Within optB86b-vdW, monoclinic SSe₃SnV [Cm, monoclinic] is found to have a density of states within about 0.2 eV of the Fermi level of 0.490 states/eV per atom, a spin polarisation near the Fermi level of 71.86 % and a largest spin moment on one atom of 1.212 μB.
Within optB88-vdW, Zr2Sn [P63/mmc] (remark: doubtful) is found to have a density of states within about 0.2 eV of the Fermi level of 0.419 states/eV per atom.